r2SCAN predicts that Th segregant at the Σ11 (113)[1-10] STGB in fcc Ir (one solute atom per 0.86 nm²) (remark: this method missed its lab check) has a segregation energy at the most stable site, relative to a substitutional site in bulk Ir (negative = favorable segregation) of -1.18 eV.